Calculated properties

Q: What does ωB97M-V//ωB97X-D3(BJ) give for the reaction BiBr(g) → Bi(g) + Br(g) (remark: not checked against measurements)?
A: The bond dissociation energy at 0 K is 2.60 eV.

Q: What does PBE0-D3(BJ)//ωB97X-D3(BJ) give for the gas-phase dissociation Mo(O)Et → MoO + C2H5 (remark: not checked against measurements)?
A: The bond dissociation energy at 0 K is 2.63 eV.

Task: estimate the ωB97M-V//ωB97X-D3(BJ) result for the gas-phase dissociation SiCl2(NHtBu) → SiCl2 + NHtBu (remark: not checked against measurements).
Answer: bond dissociation energy at 0 K 2.41 eV

Task: estimate the B2GP-PLYP-D3(BJ)//ωB97X-D3(BJ) result for H atom loss from gaseous TiHCl to form TiCl (remark: not checked against measurements).
Answer: bond dissociation energy at 0 K 2.75 eV

Task: estimate the PBE0-D3(BJ)//ωB97X-D3(BJ) result for the gas-phase dissociation MeOCH2CH2OMe → CH3OCHCH2OCH3 + H (parent molecule: 1,2-dimethoxyethane) (remark: not checked against measurements).
Answer: bond dissociation energy at 0 K 3.81 eV

Task: estimate the r2SCAN-D4//ωB97X-D3(BJ) result for the gas-phase dissociation SiH2(nPr) → SiH(nPr) + H (remark: not checked against measurements).
Answer: bond dissociation energy at 0 K 3.11 eV

Task: estimate the PBE0-D3(BJ)//ωB97X-D3(BJ) result for the gas-phase dissociation MoF5(SMe) → MoF5 + SMe (remark: not checked against measurements).
Answer: bond dissociation energy at 0 K 1.32 eV

Task: estimate the B2GP-PLYP-D3(BJ)//ωB97X-D3(BJ) result for H atom loss from gaseous SiH2 to form SiH (remark: not checked against measurements).
Answer: bond dissociation energy at 0 K 3.14 eV

Q: What does B2GP-PLYP-D3(BJ)//ωB97X-D3(BJ) give for the gas-phase dissociation IrMe(CO)3 → Ir(CO)3 + CH3 (remark: not checked against measurements)?
A: The bond dissociation energy at 0 K is 2.83 eV.

Task: estimate the r2SCAN-D4//ωB97X-D3(BJ) result for the gas-phase dissociation SiEt4 → SiEt3 + C2H5 (remark: not checked against measurements).
Answer: bond dissociation energy at 0 K 3.40 eV

Task: estimate the r2SCAN-D4//ωB97X-D3(BJ) result for H atom loss from gaseous SnHBr2 to form SnBr2 (remark: not checked against measurements).
Answer: bond dissociation energy at 0 K 1.18 eV

Task: estimate the r2SCAN-D4//ωB97X-D3(BJ) result for the gas-phase dissociation TiCl4(PMe3) → TiCl4 + PMe3 (remark: not checked against measurements).
Answer: bond dissociation energy at 0 K 0.83 eV